harmonic transition-state theory on optB88-vdW//rev-vdW-DF2 run on the reaction CH3C(CH)(O)C(CH)CH2* → CH3C(O)C(CH)CH2* + CH* on Ru(10-11) (remark: the same calculation in rev-vdW-DF2 missed its lab check on barriers) finished: log10 of the forward rate constant in s⁻¹ (200 °C) = 7.7, log10 of the forward rate constant in s⁻¹ (300 °C) = 8.7, log10 of the forward rate constant in s⁻¹ (400 °C) = 9.5, log10 of the backward rate constant in s⁻¹ (300 °C, per site at unit coverages) = -5.1
harmonic transition-state theory on RPBE//rev-vdW-DF2 run on reaction MoO(Cp)* → MoO* + (Cp)* on Mo(111) finished: log10 of the forward rate constant in s⁻¹ (200 °C) = 7.6, log10 of the forward rate constant in s⁻¹ (300 °C) = 8.6, log10 of the forward rate constant in s⁻¹ (400 °C) = 9.3, log10 of the backward rate constant in s⁻¹ (300 °C, per site at unit coverages) = 6.6